DFT results

At the DFT-PBEsol level, the B19 PtTi (100) surface (slab thickness = 6.9 Å) shows a surface energy of 2.12 J/m^2.
At the DFT-PBEsol level, a tellurium substitutional on iodine in B2 potassium iodide (1 of 16 replaced) shows a total magnetization of the cell of 1 μ_B.
At the PET-OMat-S (machine-learned potential) level, Al₃Ga₂InP₆ (#8) shows a bulk elastic modulus of 76 GPa.
According to DFT-PBE, a selenium substitutional on arsenic (site 2 of 4) in ordered Ga₀.₂Al₀.₈P₀.₂As₀.₈ (#160) (1 of 16 replaced) has a calculated widest band gap in the vicinity of the Fermi level of 1.025 eV and a calculated energy of the lowest unoccupied state relative to the highest occupied state of 0.000 eV.
According to DFT-PBE, GaScAlN3 (Imm2) has a cell volume per atom of 10.0 Å3/atom.
According to DFT-PBEsol, the Au₂Mn (001) surface (#139) (slab thickness = 4.3 Å) has a DOS within ~0.2 eV of EF of 0.420 states/eV per atom, a spin polarization around the Fermi energy of -23.43 % and a maximum spin magnetic moment on a single atom of 3.965 μ_B.
At the RPBE level, the (10-10) surface of CoCu (P-3m1) (4.4 Å film) shows a DOS within ~0.2 eV of EF of 0.878 states/eV per atom, a spin polarization around the Fermi energy of -68.23 % and a maximum spin magnetic moment on a single atom of 1.826 μ_B.
At the SevenNet-l3i5 (machine-learned potential) level, an antimony substitutional on germanium (next to 4 Ge) in ordered Ge₀.₇₅Si₀.₂₅ (#160) (1 of 21 replaced) shows an energy of substitution of 0.52 eV.